Calculated properties

crystal & symmetry & method & remark & largest atomic moment [μB] & magnetisation [T] & size of the spin polarisation at Fermi level [%] & lead of parallel spins over the best other order [meV per magnetic atom] \\
\hline
monoclinic YMo$_{5}$ & C2/m, No. 12 & r²SCAN & the magnetic order is undecided & 0.20 & 0.01 & 1 & -1 \\